{"formula": "MgV₂O₆", "sg": "C2/m", "case": "at 2 gigapascals", "xc": "PBEsol", "remark": "doubtful", "electron band mass [mₑ]": 1.57}
{"formula": "CuCoAl₂", "sg": "P4/mmm", "xc": "SevenNet-l3i5 (machine-learned potential)", "remark": "doubtful: it relaxed to a cell whose proportions differ from the given one's by over 8%", "E_f [eV/atom]": -0.47}
{"formula": "KCrAs2O7", "sg": "C2", "xc": "PBEsol", "shortest O–neighbor distance in the first coordination shell [Å]": 1.692, "longest O bond length in the first coordination shell [Å]": 1.791}
{"formula": "AlB₅N₆", "sg": "Cm", "case": "biaxial ε_∥ = +0.8%, (001) plane", "xc": "LDA", "unit-cell edge length a [Å]": 13.92, "length of lattice vector b [Å]": 2.636, "c-axis lattice parameter [Å]": 4.290, "volumetric mass density [g/cm3]": 3.484, "average nearest-neighbor distance ⟨d_NN⟩ [Å]": 1.572, "shortest B–neighbor distance in the first coordination shell [Å]": 1.495}